Calculated properties

Pd$_3$Ni$_3$Ge$_2$Si (space group P31m), neutral germanium on the nickel site, vs. pure elements, 27 atoms/cell by r²SCAN -> formation energy 2.69 eV
SrMg$_2$Zn$_9$ (space group C2/m), neutral zinc-site vacancy (site 2 of 3), vs. pure elements, 36 atoms/cell by vdW-DF2 (remark: doubtful: it includes the strain energy of another functional's geometry) -> formation energy -0.11 eV
MnPd3Al4 (space group P4/mmm), Fe substituting for Mn, 1 in 4 by r²SCAN -> density of states within about 0.4 eV of the Fermi level 0.359 states/eV per atom, spin polarisation near the Fermi level -11.02 %, net spin moment of the cell 11.49 μB, largest spin moment on one atom 3.337 μB
Nb$_2$WSi$_2$ (space group P4/mbm) by SevenNet-0 (machine-learned potential) -> elastic constant C44 70.11 GPa, Poisson's ratio (Hill average) 0.385, longitudinal speed of sound in a polycrystal 5.220 km/s, transverse speed of sound in a polycrystal 2.256 km/s, elastic Debye temperature 303.1 K